First-principles data

r²SCAN+D3(BJ)-ATM run on alpha-zinc orthovanadate, substitutional P impurity at the Zn site (P(Zn)) (site 1 of 2), substitution level 1/6 finished: substitution energy = 2.61 eV
GGA-PBEsol run on Ni5Al3 in Cmmm, Cu substituting for Al (next to 4 Al and 8 Ni), 1 in 12 finished: substitution energy = 1.00 eV
r²SCAN+D3(BJ) run on In8Te2Se3S3 in Cm finished: mean spacing of the layers = 8.501 Å
GGA-PBEsol run on Cs2SnHgBr6 in R-3, neutral antisite Hg on the Cs sublattice (Hg(Cs)), 30-atom supercell, elemental reference states finished: formation energy = 4.12 eV
LDA run on Mg2Zn3S5(100) slab in I-4m2, 7.7 Å thick film finished: electron affinity = 3.42 eV
r²SCAN+rVV10 run on Sn3TeSe3 in P2_1/m (remark: doubtful: it includes the strain energy of another functional's geometry) finished: formation energy = -0.34 eV per atom
HSE run on MgHg2ZnTe4 in R3m, (11-20) surface, 11.3 Å film finished: surface energy = 0.19 J/m²
HSE run on TlFeBr4 in Pnna (remark: not the ground state) finished: calculated band gap = 2.94 eV
MACE-MPA-0 (machine-learned potential) run on Hf2GeSiO8 in Cmmm, neutral O monovacancy (V(O)) (next to 1 Ge, 1 Hf and 1 Si), 24-atom supercell, elemental reference states finished: formation energy = 3.99 eV
evGW@r²SCAN run on GaIn2N3 in Cc finished: onset of strong absorption (10 per μm) = 2.311 eV, reflectance at 589 nm = 20.20 %, refractive index at 589 nm = 2.556, extinction coefficient at 589 nm = 0.409, refractive index at 193 nm = 2.389, extinction coefficient at 193 nm = 1.261
LDA run on MgZn3Cd2S4Se2 in P1 finished: calculated band gap = 1.39 eV
GGA-PBEsol run on CdHg4Se2Te3 in R3m finished: shear modulus (Hill average) = 13.74 GPa, Young's modulus (Hill average) = 37.38 GPa, elastic constant C11 = 67.53 GPa, elastic constant C12 = 35.41 GPa, elastic constant C13 = 30.82 GPa, elastic constant C33 = 72.24 GPa
rVV10 run on Ti2Sn3SSe9 in P1 finished: lattice constant a = 3.762 Å, lattice constant b = 7.079 Å, lattice constant c = 14.74 Å
HSE06+D3 run on HfSHBr in R3m finished: volume = 17.7 Å³ per atom
HSE run on TaRu3Ge2 in P4/mmm, (110) surface, 8.5 Å film (remark: doubtful: it includes the strain energy of another functional's geometry) finished: surface energy = 1.63 J/m²
r²SCAN run on Ba2Pt3Zn6 in P31m finished: density of states within about 0.4 eV of the Fermi level = 0.371 states/eV per atom
GGA-PBEsol run on V2WSi2, thin (100)-oriented layer, with a thickness of about 10 Å, orientation given in the ordered crystal's own axes finished: lattice constant a = 3.191 Å, lattice constant b = 6.436 Å, mean distance to the nearest neighbour = 2.426 Å, height between the outermost atoms = 8.375 Å
HSE run on orthorhombic barium germanate(100) slab, 6.8 Å thick film finished: electron affinity = 1.26 eV
r²SCAN run on Ti4Fe5Al(110) slab in P4/mmm, 6.2 Å thick film (remark: doubtful) finished: work function = 4.54 eV
rVV10 run on Pb3SnS4 in Pm, neutral S monovacancy (V(S)) (site 4 of 4), 32-atom host supercell finished: mean outward shift of the defect site's first shell of neighbours = -0.113 Å, largest shift of a host atom = 0.295 Å
HISS+SOC run on Ag6Mo2O7F3Cl in P3m1 finished: calculated widest gap near the Fermi level = 3.832 eV, calculated gap between filled and empty levels = 3.832 eV
HSE run on ZrRh3Ge2 in P63/mmc, (10-10) surface, 7.3 Å film finished: calculated band gap = 0.00 eV
HSE run on Sc7Rh2Se2, thin (010)-oriented layer, thickness ≈ 14 Å, indices referred to the ordered cell, Co substituted for the outermost Rh (remark: doubtful) finished: work function = 3.95 eV
mBEEF run on W3MoS7Se in Pm, neutral W interstitial (W(i)), 24-atom supercell, elemental reference states (remark: doubtful: it includes the strain energy of another functional's geometry) finished: formation energy = 4.55 eV